Simulation summary

α-cristobalite SiO₂(101) slab with 4.9 single Si–OH groups per square nanometer of surface, reaction O-La(C5H5)2* + H2O → O-La(C5H5)(OH)* + CpH (co-reactant's ligand exchange; following O-H* + LaCp3 → O-La(C5H5)2* + CpH; the grafted La is bonded to two O and two OH of the surface), in-plane supercell area of 1.63 nm² by HSE06-D3(BJ)//r2SCAN+rVV10 => lowest unoccupied eigenvalue of the final-state slab (E_vac = 0, any gas-phase product removed) -1.27 eV